Task: estimate the rVV10 result for SnGeSbGaSe5 [#156] (remark: doubtful: the gap is so narrow that the bands may be crossed or inverted).
Answer: theoretical band gap 0.09 eV